Simulation summary

According to SevenNet-l3i5 (machine-learned potential), Au2NiIn in #139 has an energy of formation of -0.1 eV/atom.